{"compound": "trigonal Al5GaN5P", "space_group": "P3m1", "system": "+2% biaxial strain in the (0001) plane", "method": "PBEsol", "atomic volume [Å^3/atom]": 12.1}
{"compound": "In2AlBi3", "space_group": "Cm", "method": "HSE12s+SOC", "atomic volume [Å^3/atom]": 29.0}
{"compound": "HgCd3S2Te2", "space_group": "P3m1", "method": "Stillinger-Weber (force field)", "single-crystal elastic constant C44 [GPa]": 23.15, "ν_VRH": 0.290, "polycrystalline longitudinal elastic wave velocity vl [km s⁻¹]": 3.612, "polycrystalline shear wave velocity [km s⁻¹]": 1.963, "θD^el [K]": 212.0}
{"compound": "monoclinic SnCd2Cs2Te4", "space_group": "C2/m", "system": "-3% uniaxial strain along [100], other dimensions held", "method": "HISS", "calculated band-gap energy [eV]": 1.85}
{"compound": "hexagonal Zr2S", "space_group": "P6_3/mmc", "method": "LDA", "atomic volume [Å^3/atom]": 19.2}
{"compound": "LaBN2", "space_group": "R-3m", "method": "MS2", "me* [m_0]": 0.49}
{"compound": "monoclinic ZnMg3CdS2Te3", "space_group": "Cm", "system": "-1.6% biaxial strain in the (001) plane", "method": "PBEsol", "lowest ω_opt(Γ) (< 0 if imaginary) [1/cm]": 36.45}
{"compound": "cubic AlAuHf", "space_group": "F-43m", "method": "HSE12s", "calculated band-gap energy [eV]": 0.80}
{"compound": "tetragonal GaSr2BaO", "space_group": "P4/mmm", "method": "PBEsol", "in-plane ρ0 × λ (⊥ c) [10⁻¹⁶ Ω m²]": 18.39, "ρ0 × λ (∥ c) [10⁻¹⁶ Ω m²]": 27.68, "ν_VRH": 0.248, "polycrystalline longitudinal elastic wave velocity vl [km s⁻¹]": 3.908, "polycrystalline shear wave velocity [km s⁻¹]": 2.262, "θD^el [K]": 247.6}
{"compound": "hexagonal Ga3IrFeTi3", "space_group": "P-6", "method": "PBEsol+DMFT", "calculated band-gap energy [eV]": 0.00}
{"compound": "monoclinic CdBa2B2O6", "space_group": "C2/m", "system": "+2% uniaxial strain along [010]", "method": "G0W0+BSE", "n_BSE(589 nm)": 1.875}
{"compound": "trigonal Cd4Zn2SeTe5", "space_group": "P3m1", "method": "PET-MAD-S 1.6 (machine-learned potential)", "single-crystal elastic constant C44 [GPa]": 11.95, "ν_VRH": 0.336, "polycrystalline longitudinal elastic wave velocity vl [km s⁻¹]": 3.319, "polycrystalline shear wave velocity [km s⁻¹]": 1.649, "θD^el [K]": 173.8}